Simulation summary

| Compound | Symmetry | System | experiment | Theory | Remark | Result |
|---|---|---|---|---|---|---|
| Ti5S4 | I4/m | - | - | DFT-PBEsol | - | energy of formation -1.42 eV/atom |
| Np4SO3 | No. 221 | - | - | DFT-PBEsol | - | net moment 1.67 μB/atom |
| Pd20Ag3Au | No. 139 | - | - | DFT-PBEsol | - | density of states within about 0.4 eV of the Fermi level 1.407 states/eV per atom; highest zone-centre vibration of the computed cell 228.6 cm⁻¹; energy of mixing from Pd5Au and Pd5Ag in the P4/mmm structure -2.698 meV/atom |
| SiSe2 (silicon(IV) selenide) | No. 14 | antimony replacing selenium (SbSe) (site 2 of 4), 1 in every 16 substituted | undoped SiSe2 (phase not stated): band gap 2.4 eV | HISS | doubtful | theoretical widest gap near the Fermi level 1.540 eV |
| La8AsTe4S3 | No. 166 | oxygen replacing sulfur (OS), 1 in every 6 substituted | - | DFT-PBEsol | - | substitution energy -0.26 eV |
| Zr5Sn3S | No. 193 | neutral zirconium vacancy (VZr) (17-fold site), calculated in a cell of 36 atoms | - | HISS | - | density of states within about 0.4 eV of the Fermi level 0.362 states/eV per atom |
| Mn2B (dimanganese boride) | No. 140 | (100) facet, d_slab = 7.5 Å | - | DFT-r2SCAN | - | net moment 1.51 μB/atom |
| In7N2PAs4 | No. 44 | - | - | r2SCAN+D3(BJ) | - | energy of formation -0.16 eV/atom |
| ordered In0.75Ga0.25Te0.125Se0.875 | - | cadmium replacing indium (CdIn) (site 3 of 6) in a sheet, 1 in every 12 substituted | - | DFT-PBEsol | - | electron affinity 5.52 eV |
| AgBO2 (silver metaborate) | No. 122 | - | - | SevenNet-l3i5 (machine-learned potential) | without LO-TO splitting | top optical phonon 956 cm-1 |
| ordered In0.25Ga0.75P0.75Sb0.25 | No. 6 | neutral gallium vacancy (VGa) (next to 4 P), 32 atoms per supercell, pure elements as reference | - | DFT-PBEsol | - | defect formation energy 3.38 eV |
| EuPO4 (europium orthophosphate) | No. 14 | neutral europium self-interstitial (Eu_i), 24 atoms per supercell, pure elements as reference | - | DFT-HSE06 | doubtful: it includes the strain energy of another functional's geometry | defect formation energy 0.38 eV |
| RuSeTe | No. 198 | - | - | PET-MAD-S 1.6 (machine-learned potential) | - | energy of formation -0.45 eV/atom |
| Co6ZrSi4 | P-6m2 | neutral Si vacancy (9-fold site), 33-atom cell, from the pure elements | - | r2SCAN+rVV10 | - | defect formation energy 4.34 eV |
| La2Pd2Sn | - | (100) slab, thickness t ≈ 12 Å (ordered-cell indices), Sm substitution at the outermost La sites | - | DFT-PBEsol | - | mean distance to the nearest neighbour 2.873 Å; height between the outermost atoms 10.22 Å; distance from a replaced site to the nearest atom of the rest of the film 2.926 Å |
| Ti4CuSi4 | C2/m | (010) surface, 3.6 Å film | - | DFT-PBEsol | - | density of states within about 0.2 eV of the Fermi level 1.159 states/eV per atom |
| SrSiAs2 | - | (110) slab, roughly 10 angstroms thick, using the ordered phase's crystallographic axes | - | HLE16 | - | ionization energy 5.17 eV |
| FeSi-type RuSi | P213 | Co substituting for Ru, 1 in 16 | - | DFT-r2SCAN | - | theoretical gap between filled and empty levels 0.000 eV |
| Ca2MgO3 | No. 71 | phosphorus replacing oxygen (PO) (site 2 of 2), 1 in every 15 substituted | - | r2SCAN+rVV10 | - | theoretical widest gap near the Fermi level 2.471 eV; theoretical gap between filled and empty levels 0.800 eV |
| ordered CdS0.4Se0.4Te0.2 | No. 8 | (010) facet, d_slab = 8.6 Å | - | DFT-HSE06 | - | theoretical band gap 2.36 eV |
| MgCo2V2O8 | No. 12 | tin replacing vanadium (Sn_V), 1 in every 4 substituted | - | DFT-r2SCAN | - | lattice constant a 9.997 Å; lattice constant b 5.956 Å; lattice constant c 5.820 Å; mean distance from the doped site to its 4 nearest neighbours 1.952 Å; change in volume per atom 2.587 % |
| MgZn2Te3 | No. 119 | (100) facet, d_slab = 4.4 Å | - | MS0 | - | ionization energy 5.71 eV |
| Na2LiRhH6 | No. 225 | - | - | DFT-r2SCAN | - | mean electron mass 0.71 m_e |
| Y2PdIn8 | No. 123 | tin replacing indium (SnIn) (site 1 of 3), 1 in every 24 substituted | - | DFT-r2SCAN | - | lattice constant a 4.673 Å; lattice constant c 11.99 Å; mean distance from the doped site to its 12 nearest neighbours 3.281 Å; change in volume per atom 0.181 % |
| CaPd2Sn | P63/mmc | neutral Pd vacancy, 32-atom cell | - | DFT-HSE06 | - | density of states within about 0.4 eV of the Fermi level 0.414 states/eV per atom |
| In2AlPAs2 | No. 156 | germanium replacing arsenic (GeAs) (site 3 of 4), 1 in every 16 substituted | - | PBEsol+D3(BJ) | doubtful: the moment doesn't fit the electron count, so bands are partly filled on this k-mesh | net spin moment of the cell 0.556 μB; largest spin moment on one atom 0.096 μB |
| Sr2BiF2 | - | (101) film, about 8 Å thick (on the ordered crystal's own axes) | - | DFT-r2SCAN | doubtful | work function 2.10 eV |
| Pd5Al6 | No. 12 | zinc replacing aluminum (ZnAl) (12-fold site), 1 in every 30 substituted | - | PET-OMat-S (machine-learned potential) | - | substitution energy 0.47 eV |
| ZrAuZn2 | No. 225 | (110) facet, d_slab = 6.7 Å | - | TM | - | density of states within about 0.2 eV of the Fermi level 0.612 states/eV per atom |
| SnSi9 | I-4 | neutral Si interstitial, 30-atom cell | - | TPSS | doubtful | net spin moment of the cell 0.004 μB |
| Zn3STe2 | No. 21 | cadmium replacing zinc (CdZn) (next to 4 Te), 1 in every 12 substituted | - | DSH | - | theoretical widest gap near the Fermi level 1.113 eV; theoretical gap between filled and empty levels 1.113 eV |
| BiFeO3 (bismuth iron oxide) | No. 167 | - | - | DFT-HSE06 | - | theoretical band gap 2.10 eV |